First-principles data

monoclinic CaRuSiO5 (space group C2/c, monoclinic) by r2SCAN → mass per unit volume 4.47 g/cm^3, energy relative to competing phases 34 meV atom⁻¹, cohesive energy (E_coh) 5.87 eV per atom
cubic Sn4PoSe3 (space group Pm-3m, cubic) by r2SCAN+rVV10 → mass per unit volume 6.63 g/cm^3, energy relative to competing phases 88 meV atom⁻¹, cohesive energy (E_coh) 3.36 eV per atom, total DOS at the Fermi energy 0.03 per eV per atom
tetragonal BaMoSe4 (space group I41/a, tetragonal) by r2SCAN → mass per unit volume 4.68 g/cm^3, cohesive energy (E_coh) 3.96 eV per atom
orthorhombic MnRu2 (space group Cmcm, orthorhombic) by r2SCAN → mass per unit volume 10.63 g/cm^3, energy relative to competing phases 58 meV atom⁻¹, cohesive energy (E_coh) 5.30 eV per atom, total DOS at the Fermi energy 0.90 per eV per atom
rhombohedral NiHfS3 (space group R3c, rhombohedral) by r2SCAN+rVV10 → mass per unit volume 5.94 g/cm^3, energy relative to competing phases 93 meV atom⁻¹, cohesive energy (E_coh) 5.36 eV per atom
orthorhombic CaSiN2 (space group Cmce, orthorhombic) by r2SCAN → mass per unit volume 3.18 g/cm^3, energy relative to competing phases 67 meV atom⁻¹, cohesive energy (E_coh) 5.46 eV per atom
monoclinic Sc2VON2 (space group P21/m, monoclinic), treated as non-magnetic by r2SCAN → mass per unit volume 4.97 g/cm^3, cohesive energy (E_coh) 6.44 eV per atom, total DOS at the Fermi energy 0.16 per eV per atom
monoclinic VCr3Ni3 (space group P21/m, monoclinic) by r2SCAN → mass per unit volume 7.64 g/cm^3, energy relative to competing phases 80 meV atom⁻¹, cohesive energy (E_coh) 4.20 eV per atom, total DOS at the Fermi energy 0.62 per eV per atom
cotunnite HfO2 (space group Pnma, orthorhombic) by r2SCAN → mass per unit volume 11.76 g/cm^3, energy relative to competing phases 116 meV atom⁻¹, cohesive energy (E_coh) 7.70 eV per atom; vs measured: HfO2 (phase not stated): cohesive energy = 7.815 eV per atom (heats of formation); HfO2 (tetragonal, P42/nmc): density = 10 g/cm³
monoclinic HgThMoSe6 (space group P21, monoclinic) by r2SCAN+rVV10 → mass per unit volume 7.28 g/cm^3, energy relative to competing phases 90 meV atom⁻¹, cohesive energy (E_coh) 4.17 eV per atom, total DOS at the Fermi energy 0.03 per eV per atom
trigonal NiCo3Te8 (space group P-3m1, trigonal) by r2SCAN → mass per unit volume 7.41 g/cm^3, energy relative to competing phases 5 meV atom⁻¹, cohesive energy (E_coh) 3.26 eV per atom, total DOS at the Fermi energy 0.39 per eV per atom
Mg2Si3(BF4)4F12 (space group P3) by r2SCAN → mass per unit volume 2.28 g/cm^3, energy relative to competing phases 10 meV atom⁻¹, cohesive energy (E_coh) 5.12 eV per atom